Computed values

We ran r²SCAN + spin-orbit coupling on holes in the valence band of In7AlSb8 [F-43m, #216] (remark: The undoped crystal's own electrons and holes change the coefficient by 10 μV/K or more up to 10¹⁸ per cm³ at 300 K, up to 10¹⁹ at 600 K and up to 10¹⁹ at 900 K, and the second set's often at heavier doping and lower temperature too. Those values, of which some even have their sign reversed, hang on the gap, and on giving electrons and holes the same relaxation time. r2SCAN usually makes a gap too narrow. HSE06 gives these bands a gap of 0.38 eV) and found that its Seebeck coefficient at 900 K (doping 1e+18 per cm³) is -65 μV/K, its Seebeck coefficient at 900 K (doping 1e+19 per cm³) is 177 μV/K, its Seebeck coefficient at 900 K (doping 1e+20 per cm³) is 187 μV/K and its Seebeck coefficient at 900 K (doping 1e+21 per cm³) is 65 μV/K. We ran r²SCAN + spin-orbit coupling on holes in BaZnZr2N4 [Cmcm] (remark: The undoped crystal's own electrons and holes change the coefficient by 10 μV/K or more up to 10¹⁹ per cm³ at 900 K, and the second set's often at heavier doping and lower temperature too. Those values hang on the gap, and on giving electrons and holes the same relaxation time. r2SCAN usually makes a gap too narrow. HSE06 gives these bands a gap of 1.49 eV) and found that its Seebeck coefficient at 900 K (doping 1e+18 per cm³) is 27 μV/K, its Seebeck coefficient at 900 K (doping 1e+19 per cm³) is 534 μV/K, its Seebeck coefficient at 900 K (doping 1e+20 per cm³) is 362 μV/K and its Seebeck coefficient at 900 K (doping 1e+21 per cm³) is 173 μV/K. When holes in the valence band of hafnium carbodiimide [Pbcn, #60] is calculated with HSE06 + spin-orbit coupling, the Seebeck coefficient at 900 K (doping 1e+18 per cm³) is 717 μV/K, the Seebeck coefficient at 900 K (doping 1e+19 per cm³) is 518 μV/K, the Seebeck coefficient at 900 K (doping 1e+20 per cm³) is 322 μV/K and the Seebeck coefficient at 900 K (doping 1e+21 per cm³) is 139 μV/K. When electrons in MgZnGe2O6 [C2/c] is calculated with HSE06 + spin-orbit coupling, the Seebeck coefficient at 900 K (doping 1e+18 per cm³) is -499 μV/K, the Seebeck coefficient at 900 K (doping 1e+19 per cm³) is -303 μV/K and the Seebeck coefficient at 900 K (doping 1e+20 per cm³) is -128 μV/K.